Simulation summary

gaseous V(SH)2, name: bis(sulfanyl)vanadium by ωB97X-D3(BJ) => center-to-ligand V-S separation 2.311 angstrom, angle subtended at V by two S atoms 176 deg